r²SCAN gives W-site Pb at the energy barrier top for 1/2[11-1] shear on (112) in wolfram (W) (Im-3m, #229) (remark: not checked against measurements) a segregation energy at the site closest to the fault plane (negative = bound) of -1.510 eV.

r²SCAN predicts that Cd-site Mn at the (111) ISF in cadmium(II) telluride (CdTe) (F-43m, #216) (q = 0) (remark: not checked against measurements) has a segregation energy at the site closest to the fault plane (negative = bound) of 0.000 eV and a Δγ per 1% of sites (dilute random solution estimate) of 0.0 mJ/m².

PBEsol on r²SCAN geometries predicts that Cu-site Se at the energy barrier top for 1/6[11-2] shear on (111) in copper (Cu) (Fm-3m, #225) (remark: not checked against measurements) has a segregation energy at the site closest to the fault plane (negative = bound) of -0.182 eV.

RPBE on r²SCAN geometries gives P_Si at the (110) stacking fault in moly disilicide (MoSi2) (I4/mmm, #139) (one half-crystal displaced by 1/4[1-11] relative to the other) (remark: not checked against measurements) a segregation energy at the site closest to the fault plane (negative = bound) of 0.179 eV and a segregation energy at the lowest-energy site near the fault (negative = bound) of 0.039 eV.

HSE06 on r²SCAN geometries predicts that Se-site N at the (111) ISF in zinc(II) selenide (ZnSe) (F-43m, #216) (q = -1) (remark: not checked against measurements) has a dopant segregation energy at the site closest to the fault plane, taken from the side of the polar fault with the lower dopant energy, negative values meaning segregation is favored of 0.030 eV and a minimum segregation energy over sites near the planar fault, for the side of the polar fault on which the defect has the lower energy, negative if bound to the fault of 0.010 eV.

r²SCAN gives the Sc vacancy at the superlattice intrinsic stacking fault on (111) in Al3Sc (Pm-3m) (with a shift of 1/3[-1-12]) (remark: not checked against measurements) a segregation energy at the site closest to the fault plane (negative = bound) of -0.340 eV.

PBEsol on r²SCAN geometries gives Zr substituting for Ru at the (112) antiphase boundary in ruthenium monoaluminide (RuAl) (Pm-3m, #221) (fault vector 1/2[11-1], slid laterally off the ideal configuration) (remark: not checked against measurements) a segregation energy at the site closest to the fault plane (negative = bound) of -0.829 eV.

r²SCAN predicts that Mn substituting for In at the (110) antiphase boundary in indium(III) arsenide (InAs) (F-43m, #216) (after in-plane rigid-body translation from the ideal configuration, in the -1 charge state) (remark: not checked against measurements) has a segregation energy at the site closest to the fault plane (negative = bound) of 0.339 eV and a segregation energy at the lowest-energy site near the fault (negative = bound) of -0.042 eV.

RPBE on r²SCAN geometries gives Mo-site Mn at the energy barrier top for 1/2[1-11] shear on (110) in molybdenum (Mo) (Im-3m, #229) (remark: not checked against measurements) a segregation energy at the site closest to the fault plane (negative = bound) of -0.334 eV.

PBEsol on r²SCAN geometries predicts that C-site Tl at the (111) ISF in carbon (C) (Fd-3m, #227) (q = -1) (remark: not checked against measurements) has a segregation energy at the site closest to the fault plane (negative = bound) of -1.063 eV.

PBEsol on r²SCAN geometries predicts that interstitial H at the I3 (T2) stacking fault on (0001) in elemental silicon (Si) (P63/mmc, #194) (q = +1) (remark: not checked against measurements) has a segregation energy at the most favorable site in or next to the fault (negative if bound) of -0.018 eV.

HSE06 on r²SCAN geometries gives S_N at the (10-10) IDB* inversion domain boundary in aluminium nitride (AlN) (P63mc, #186) (q = +1) (remark: not checked against measurements) a segregation energy at the site closest to the fault plane (negative = bound) of 0.078 eV and a segregation energy at the lowest-energy site near the fault (negative = bound) of -0.072 eV.

rev-vdW-DF2 gives W_Co in CoSi(100) (Co/Si-terminated, site depth 0.9 Å) (remark: this method missed its lab check on pure metals) a seg. energy (ref. like site at depth 4.3 Å, negative favors this site) of -0.90 eV.

r²SCAN gives Br_O at the (0001) I1 stacking fault in zinc(II) oxide (ZnO) (P63mc, #186) (q = +1) (remark: not checked against measurements) a dopant segregation energy at the site closest to the fault plane, taken from the side of the polar fault with the lower dopant energy, negative values meaning segregation is favored of 0.007 eV and a minimum segregation energy over sites near the planar fault, for the side of the polar fault on which the defect has the lower energy, negative if bound to the fault of -0.040 eV.

BEEF-vdW on rescaled rev-vdW-DF2 geometries predicts that Si replacing one Ni atom at a depth of 0.7 Å in Ni-terminated δ-Ni2Si(100) (b < a < c setting) (remark: the same calculation in rev-vdW-DF2 missed its lab check on pure metals; reference state: run without spin, though it may be magnetic; reference state: a host atom moved far off its site) has a seg. energy (ref. like site at depth 3.8 Å, negative favors this site) of -0.47 eV.

r²SCAN predicts that Ga_Ti at the (001) stacking fault in titanium disilicide (TiSi2) (Fddd, #70) (R = 1/4[110], b < a < c setting) (remark: not checked against measurements) has a segregation energy at the site closest to the fault plane (negative = bound) of -0.285 eV.

rev-vdW-DF2 gives Cl_Ni in NiAl(100) (Al-terminated, site depth 1.4 Å) (remark: this method missed its lab check on pure metals; metastable, as the impurity lies over 1 eV lower away from the site) a seg. energy (ref. like site at depth 4.3 Å, negative favors this site) of -0.39 eV.

PBEsol on r²SCAN geometries gives Ru-site Sb at the energy barrier top for 1/3[-12-10] shear on (10-10) in ruthenium metal (Ru) (P63/mmc, #194) (remark: not checked against measurements) a segregation energy at the site closest to the fault plane (negative = bound) of -0.798 eV and a segregation energy at the lowest-energy site near the fault (negative = bound) of -0.821 eV.

RPBE on rescaled rev-vdW-DF2 geometries predicts that N in place of one Si atom 3.1 Å below the Si-terminated PtSi(011) surface (axes b < a < c, N relaxes off the site) (remark: the same calculation in rev-vdW-DF2 missed its lab check on pure metals; a host atom moved far off its site; metastable, as the impurity lies lower away from the site; reference state: a whole plane shifted sideways, so it may depend on the slab's size) has a seg. energy (ref. like site at depth 5.1 Å, negative favors this site) of -0.12 eV.

r²SCAN gives He in an interstitial site at the intrinsic (111) stacking fault in platinum (Pt) (Fm-3m, #225) (remark: not checked against measurements; may be too low, as whole planes slid) a segregation energy for the most stable site in the planar fault, with negative values meaning binding of -1.287 eV.

PBEsol on rescaled r²SCAN geometries (VASP) predicts that Ga-site Mn at the (111) ISF in gallium(III) arsenide (GaAs) (F-43m, #216) (q = -1) (remark: not checked against measurements; uncertain by about 0.005 eV from the potential step across the fault) has a dopant segregation energy at the site closest to the fault plane, taken from the side of the polar fault with the lower dopant energy, negative values meaning segregation is favored of -0.014 eV.

r²SCAN predicts that Pt on Ir's site at the intrinsic stacking fault on (111) in Ir (Fm-3m) (remark: not checked against measurements) has a segregation energy at the site closest to the fault plane (negative = bound) of -0.039 eV.

r²SCAN predicts that Os_Rh at the (111) CTB in metallic rhodium (Rh) (Fm-3m, #225) (remark: not checked against measurements) has a segregation energy at the site closest to the fault plane (negative = bound) of -0.044 eV.

HSE06 on r²SCAN geometries predicts that Hf on Si's site at the extrinsic stacking fault on (111) in SiC (F-43m) (charge 0) (remark: not checked against measurements) has a segregation energy at the site closest to the fault plane (negative = bound) of -0.207 eV.

PBEsol on r²SCAN geometries predicts that Si substituting for Ti at the cation-centred (111) coherent twin boundary in titanium mononitride (TiN) (Fm-3m, #225) (remark: not checked against measurements; the reference site may not be converged) has a segregation energy at the site closest to the fault plane (negative = bound) of 1.801 eV and a segregation energy at the lowest-energy site near the fault (negative = bound) of -0.158 eV.

r²SCAN gives Cr on Al's site at the antiphase boundary on (110) in RhAl (Pm-3m) (with a shift of 1/2[1-11], after sliding sideways from the ideal structure) (remark: not checked against measurements) a segregation energy at the site closest to the fault plane (negative = bound) of 0.097 eV.

PBEsol on rescaled r²SCAN geometries (VASP) predicts that S_P at the (111) CTB in gallium(III) phosphide (GaP) (F-43m, #216) (rotational twin, charge state +1) (remark: not checked against measurements; uncertain by about 0.005 eV from the potential step across the fault) has a dopant segregation energy at the site closest to the fault plane, taken from the side of the polar fault with the lower dopant energy, negative values meaning segregation is favored of -0.019 eV.

r²SCAN gives Cr_Al at the (111) CTB in aluminium (Al) (Fm-3m, #225) (remark: not checked against measurements; the reference site may not be converged) a segregation energy at the site closest to the fault plane (negative = bound) of 0.033 eV and a segregation energy at the lowest-energy site near the fault (negative = bound) of 0.018 eV.

r²SCAN (VASP) predicts that C in an interstitial site at the intrinsic (111) stacking fault in gold (Au) (Fm-3m, #225) (remark: not checked against measurements) has a segregation energy for the most stable site in the planar fault, with negative values meaning binding of -0.250 eV.

r²SCAN gives Ti substituting for Al at the (110) antiphase boundary in aluminium arsenide (AlAs) (F-43m, #216) (after in-plane rigid-body translation from the ideal configuration, in the +1 charge state) (remark: not checked against measurements) a segregation energy at the site closest to the fault plane (negative = bound) of 0.365 eV and a segregation energy at the lowest-energy site near the fault (negative = bound) of -0.096 eV.

r²SCAN predicts that the N vacancy at the inversion domain boundary of the type IDB* on (10-10) in InN (P63mc) (charge +1) (remark: not checked against measurements) has a segregation energy at the site closest to the fault plane (negative = bound) of -0.230 eV.

PBEsol on rescaled r²SCAN geometries (VASP) predicts that Ag-site Li at the (111) ISF in elemental silver (Ag) (Fm-3m, #225) (remark: not checked against measurements) has a segregation energy at the site closest to the fault plane (negative = bound) of -0.005 eV.